Simulation summary

Within r2SCAN+rVV10, GeV2O7 (space group Pa-3) is found to have a volumetric mass density of 3.31 g/cc, an energy relative to competing phases of 42 meV per atom and a cohesive energy (E_coh) of 5.67 eV atom⁻¹.